DFT results

Compound; Symmetry; System; Method; Remark; Result
Ca2Ag; I4/mcm; (100) surface, 14.8 Å slab; HSE06; -; density of states within about 0.2 eV of the Fermi energy 0.667 states/eV per atom
SrIr2Si2; I4/mmm; (100) surface, 12.3 Å slab; PBEsol; -; vacuum work function 4.05 eV
YNi2Zn4; -; (100) slab, thickness ≈ 10 Å, indices referred to the ordered cell, Ag substituted for the outermost Zn; r2SCAN; -; vacuum work function 4.16 eV
MgCdSTe; Pmc21; -; MACE-MPA-0 (machine-learned potential); -; bulk modulus B 42 GPa
Sr2IrNiO6; I4/m; (100) surface, 10.9 Å film; r2SCAN; doubtful; specific surface energy 1.52 J/m²
Na2PtSe2; Cmc21; -; r2SCAN; -; cell volume per atom 22.6 A^3/atom
MnPdCu4; F-43m; neutral Cu vacancy, 24-atom cell, from the pure elements; r2SCAN; -; defect formation energy 0.80 eV
Sc3Si2; P4/mbm; neutral Sc vacancy defect (4-fold site), 30-atom simulation cell, Sc-rich chemical potentials; r2SCAN; -; defect formation energy 2.52 eV
orthorhombic Cu2GeSe3; Imm2; Al-for-Ge substitution, 1 of 5 replaced; vdW-DF-cx; -; density of states within about 0.4 eV of the Fermi energy 0.255 states/eV per atom
Hf2Ni2Ga; -; (101) slab, thickness ≈ 12 Å, indices referred to the ordered cell, Fe substituted for the outermost Ni; HSE06; -; calculated energy gap 0.00 eV
Pb3S2Se; C2/c; Sb-for-Se substitution, 1 of 6 replaced; r2SCAN; doubtful; ΔE_sub 1.95 eV
LaZn4; Cmcm; (110) surface, 21.3 Å slab; HSE06; doubtful: it includes the strain energy of another functional's geometry; specific surface energy 1.01 J/m²
Sc5RhAu4; P4/mmm; (110) surface, 7.0 Å slab; PBEsol; -; density of states within about 0.2 eV of the Fermi energy 0.886 states/eV per atom
Na2Li2CaBi2; R-3m; -; HSE06; -; calculated energy gap 0.89 eV
Ti4Ru2Ir; P-1; -; PET-OMat-S (machine-learned potential); -; "G_H 89.31 GPa; Hill Young's modulus E_H 232.0 GPa; highest Γ-point phonon frequency of the simulation cell 302.8 cm⁻¹; mixing enthalpy with respect to R-3 Ti4Ir3 and R-3 Ti4Ru3 -28.29 meV per atom; ν_VRH 0.299; isotropic aggregate V_P 5.786 km s⁻¹"
Ta3Mo; -; (100) slab, around 9 Å thick, {110} surface in the parent cubic setting; r2SCAN; -; calculated energy gap 0.00 eV